DFT results

InGaAl3Sb5 [Imm2, No. 44] by PET-OMat-S (machine-learned potential) (remark: without LO-TO splitting) → highest-frequency Γ mode without LO–TO splitting 321 cm^-1
SrPt3P [I4mm, No. 107], in the CaPt3P lattice by WC → density of states within about 0.2 eV of the Fermi energy 0.609 states/eV per atom
Pt2CdB [P-3m1, No. 164] by DFT-LDA → density of states within about 0.2 eV of the Fermi energy 0.200 states/eV per atom, average Fermi velocity 7.620 10⁵ m/s
Ta2Ti3VC3 [P3m1] by r²SCAN → ΔEf -0.7 eV atom⁻¹
NbTaC2 [P4mm] by PET-OMAD-S (machine-learned potential) → G_VRH 148.4 GPa, E_Hill 380.8 GPa, elastic stiffness c11 477.1 GPa, elastic stiffness c12 263.7 GPa, elastic stiffness c13 139.3 GPa, elastic stiffness c33 590.6 GPa
InGa4N5 [I-4m2, No. 119] by SevenNet-l3i5 (machine-learned potential) → bulk modulus K 163 GPa
Ga2PAs [P3m1, No. 156], -1% equibiaxial strain in (0001) by r2SCANh → theoretical direct band gap 1.948 eV [experimental value: GaP0.5As0.5 (alloy, F-43m): smallest direct gap = 2.04 eV (polycrystal, 1e+17 carriers per cm³, 300 K, electroreflectance)]
Ba2Sb [I4/mmm] by r²SCAN → unit-cell parameter a 5.258 Å, cell parameter along the c axis 18.98 Å, mass density 5.017 g/cm^3, mean nearest-neighbour distance 3.574 Å, mean interatomic distance between antimony and its 9 nearest neighbouring atoms 3.716 Å [experimental value: a = 5.22, c = 18.46 Å (La2Sb type, X-ray diffraction), density = 5.23 g/cm³ (La2Sb type, X-ray diffraction)]
MgZnSi2Sb4 [I-4, No. 82] by r²SCAN → ΔEf -0.1 eV atom⁻¹
RhCu2 [Immm] by HSE (remark: doubtful: it includes the strain energy of another functional's geometry) → ΔEf 0.1 eV atom⁻¹
VPd [P4/mmm, No. 123] by DFT-LDA (remark: without LO-TO splitting) → highest-frequency Γ mode without LO–TO splitting 245 cm^-1
AlGaN2 [Pmc2_1, No. 26] by HSE → theoretical direct band gap 4.387 eV